Computed values

Compound & Case & Functional & Remark & Result \\
\hline
the aqueous oxidation of the Si-Si bond of SiF-Si at a corner of a ten-atom cage cut from silicon and capped with H, as on a (111) face (a cluster model of silicon) by HO2⁻ & 3 further explicit waters, etchant at 1 mol/L, multistep oxidation & LC-ωPBE-D3(BJ)/SMD//B3LYP-D4 & this method missed its lab check & Gibbs energy of the intermediate relative to the separated reactants (with the bond whole, 25 °C) 18.9 kJ/mol; Gibbs energy of the second transition state relative to the separated reactants (Si-O forms, Si-Si breaks, O-O breaks and H transfer, 25 °C) 67.3 kJ/mol \\
the aqueous cleavage of the Sn-N bond of Sn(OH)3-NHSn(OH)3 (a cluster model of the oxidised surface of a nitride of Sn) by HCl & 3 further explicit waters, etchant at 1 mol/L, its parts already together, a path on which the metal first binds the new group & r²SCAN-D4/SMD//B3LYP-D4 & this method missed its lab check; includes the metal's uptake of water; the metal may hold too few waters; forms with a further bridge, which can be much lower, were left out & Gibbs energy of the intermediate relative to the separated reactants (with the bond whole and a new group other than water on the metal, 25 °C) -159.6 kJ/mol; Gibbs energy of the product complex relative to the separated reactants (25 °C) -171.9 kJ/mol \\
aqueous cleavage of the Si-Br bond of Si(SiH3)3-Br (a cluster model of silicon after a halogen's etch) by HO2⁻ (keeping its O-O bond) & extra explicit waters: 3, etchant: 1 M, mechanism: associative & LC-ωPBE-D3(BJ)/SMD//B3LYP-D4 & this method missed its lab check & Gibbs energy of the intermediate relative to the separated reactants (adduct, 25 °C) -56.8 kJ/mol \\
cleavage of the Si–O bond by aqueous F⁻ in the Si(OSiH$_{3}$)$_{2}$F-OSiH$_{3}$ cluster model of SiO$_{2}$ & extra explicit waters: 3, etchant: 1 M, mechanism: associative & PBE0-D3(BJ)/SMD//B3LYP-D4 & this method missed its lab check & Gibbs energy of the intermediate relative to the separated reactants (adduct, 25 °C) 12.7 kJ/mol \\
aqueous cleavage of the Sn-O bond of Sn(OH)$_{3}$-OGa(OH)$_{2}$(H$_{2}$O) (a cluster model of an oxide of In, Ga, Zn or Sn, such as IGZO or ITO) by HCl & extra explicit H2O: 3, etchant: 1 mol/L, preassociated, pathway: metal binds incoming ligand first & LC-ωPBE-D3(BJ)/SMD//B3LYP-D4 & this method missed its lab check; includes the metal's uptake of water; the metal may hold too few waters; forms with a further bridge, which can be much lower, were left out & Gibbs energy of the intermediate relative to the separated reactants (with the bond whole and a new group other than water on the metal, 25 °C) -110.2 kJ/mol; Gibbs energy of the second transition state relative to the separated reactants (Sn-O breaks, 25 °C) -56.7 kJ/mol; Gibbs energy of the product complex relative to the separated reactants (25 °C) -94.8 kJ/mol \\
Ga-O scission by HOAc (aqueous, Ga$_{2}$O$_{3}$ modeled as the cluster Ga(OH)$_{2}$(H$_{2}$O)-OGa(OH)$_{2}$(H$_{2}$O)) & with 3 extra explicit water molecules and 1 M etchant, route where the new group first attaches to the metal & r²SCAN-D4/SMD//B3LYP-D4 & this method missed its lab check; includes the metal's uptake of water; the metal may hold too few waters; forms with a further bridge, which can be much lower, were left out & Gibbs energy of the intermediate relative to the separated reactants (with the bond whole and a new group other than water on the metal, 25 °C) -40.5 kJ/mol; Gibbs energy of the product complex relative to the separated reactants (25 °C) -19.7 kJ/mol \\